Calculated properties

Within PET-OMat-S (machine-learned potential), Al8Ni4Y in I4/mmm, tetragonal is found to have an energy of formation of -0.60 eV/atom.

Within LDA, Ge9C in R3m is found to have an energy of formation of 0.28 eV/atom.

WMnSi2 in Amm2, orthorhombic was studied in PBE (remark: doubtful: it includes the strain energy of another functional's geometry), where its energy of formation equals -0.07 eV/atom.

AlAgTi in P3m1, trigonal was studied in MACE-MPA-0 (machine-learned potential), where its energy of formation equals -0.05 eV/atom.